DFT results

| Crystal | Symmetry | Case | Theory | Harmonic average of the effective mass of holes over crystal directions [m0] | E(ε) − E(0) [meV atom⁻¹] | Uniaxial stress σ (positive in tension) [GPa] |
|---|---|---|---|---|---|---|
| ordered GaAs0.25P0.75 | P-43m, no. 215 | uniaxial strain ε = -1.2% along [110] | PBE | 0.168 | 1.323 | -1.535 |